Calculated properties

a Ga vacancy near the interface of pseudomorphic Al0.25Ga0.75N on GaN(0001), 1.6 Å into the GaN from interface 2, the N face, (000-1), of GaN against Al0.25Ga0.75N, at a site bonded to 4 N
functional: DFT-HSE06
remark: one site in one model; this method missed its lab check
vertical transition level relative to the valence band maximum of GaN, q = 0 → -1: 1.91 eV
structural relaxation energy after vertical charging, q = 0 to q = -1: 0.58 eV
vertical transition level relative to the valence band maximum of GaN, q = -1 → 0: 0.86 eV
structural relaxation energy after vertical charging, q = -1 to q = 0: 0.47 eV
mass-weighted structural difference between the equilibrium geometries in charge states 0 and -1: 1.7 amu^½ Å

near-interfacial nitrogen vacancy in the Si₃N₄/GaN(11̄00) system, 1.6 Å from the interface 2 plane, in GaN, coordinated to 4 Ga
functional: DFT-HSE06
remark: one site in one model; this method missed its lab check; includes rebonding
vertical transition level relative to the valence band maximum of GaN, q = +1 → 0: 3.64 eV
structural relaxation energy after vertical charging, q = +1 to q = 0: 0.74 eV
vertical transition level relative to the valence band maximum of GaN, q = 0 → +1: 2.03 eV
structural relaxation energy after vertical charging, q = 0 to q = +1: 0.87 eV
mass-weighted structural difference between the equilibrium geometries in charge states +1 and 0: 3.9 amu^½ Å

an N vacancy near the interface of Al2SiO5 on GaN(0001), 0.8 Å into the GaN from interface 2, the N face, (000-1), of GaN against Al2SiO5, at a site bonded to 3 Ga + 1 Si
functional: DFT-HSE06
remark: one site in one model; one charge is only metastable; includes a wider rearrangement of the stack; this method missed its lab check
vertical transition level relative to the valence band maximum of GaN, q = 0 → +1: 2.74 eV
structural relaxation energy after vertical charging, q = 0 to q = +1: 0.75 eV
mass-weighted structural difference between the equilibrium geometries in charge states +1 and 0: 3.0 amu^½ Å

gallium vacancy near the interface of HfO₂ with the (0001) surface of GaN, 3.5 Å deep in GaN from interface 1, the Ga-polar (0001) face of GaN in contact with HfO₂, 4-fold N coordinated
functional: DFT-HSE06
remark: one site in one model; a metastable level; the defect moves or rebonds away from this site; includes a wider rearrangement of the stack; this method missed its lab check; includes rebonding
vertical transition level relative to the valence band maximum of GaN, q = +2 → +1: 3.50 eV
structural relaxation energy after vertical charging, q = +2 to q = +1: 1.14 eV
vertical transition level relative to the valence band maximum of GaN, q = +1 → +2: 0.59 eV
structural relaxation energy after vertical charging, q = +1 to q = +2: 1.77 eV
mass-weighted structural difference between the equilibrium geometries in charge states +2 and +1: 9.0 amu^½ Å

Ga vacancy (V_Ga) near the heterojunction of pseudomorphic Al₀.₅Ga₀.₅N with GaN(0001), d = 4.2 Å from interface 2 into GaN, (0001̄) N-face of GaN abutting Al₀.₅Ga₀.₅N, NN: 4 N
functional: DFT-HSE06
remark: one site in one model; this method missed its lab check
vertical transition level relative to the valence band maximum of GaN, q = 0 → -1: 1.85 eV
structural relaxation energy after vertical charging, q = 0 to q = -1: 0.46 eV
vertical transition level relative to the valence band maximum of GaN, q = -1 → 0: 0.90 eV
structural relaxation energy after vertical charging, q = -1 to q = 0: 0.49 eV
mass-weighted structural difference between the equilibrium geometries in charge states 0 and -1: 1.7 amu^½ Å

a Ga vacancy near the interface of SiO2 on the polar faces of GaN, 5.9 Å into the GaN from interface 1, the Ga face, (0001), of GaN against SiO2, at a site bonded to 4 N
functional: DFT-HSE06
remark: one site in one model; not converged with the cell's size; an unsure charge correction; this method missed its lab check
vertical transition level relative to the valence band maximum of GaN, q = -1 → -2: 2.27 eV
structural relaxation energy after vertical charging, q = -1 to q = -2: 0.61 eV
vertical transition level relative to the valence band maximum of GaN, q = -2 → -1: 1.12 eV
structural relaxation energy after vertical charging, q = -2 to q = -1: 0.55 eV
mass-weighted structural difference between the equilibrium geometries in charge states -1 and -2: 2.0 amu^½ Å